DFT results

With HSE06 on r²SCAN geometries, we obtain for Sc on Si's site at the C core of the basal 30° Shockley partial in SiC [P63mc, #186] (4H polytype, Burgers vector 1/3⟨1-100⟩, line along ⟨11-20⟩, glide plane (0001), core structure: glide set, with its core atoms paired along the line, one defect per 12.3 Å of line) (remark: the same calculation in r2SCAN missed its lab check in Si) a binding energy to the dislocation in charge state -1 (positive = attractive) of 0.96 eV and a binding energy to the dislocation in charge state 0 (positive = attractive) of 1.73 eV.

Calculations on Pd on Si's site at the Frank partial of interstitial type in Si [Fd-3m, #227] (Burgers vector 1/3⟨111⟩, line along ⟨110⟩, fault plane (111), core structure: 5/7 ring, with every atom fourfold, one defect per 15.4 Å of line) with DFT (r2SCAN) (remark: this method missed its lab check) yield a dislocation binding energy for a Fermi level 0.16 eV above the valence band maximum, positive if attractive of 1.59 eV and a dislocation binding energy for a Fermi level 0.42 eV above the valence band maximum, positive if attractive of 1.66 eV.